Calculated properties

Crystal & System & Functional & ΔE_vac relative to the adsorbate-free surface [eV] \\
\hline
hydroxylated monoclinic HfO2(-111), with 2.3 terminal OH and 2.3 bridging OH per nm² & intact adsorbed CH3F, coverage 0.76 per nm² & r2SCAN on r2SCAN+rVV10 geometries & -0.37 \\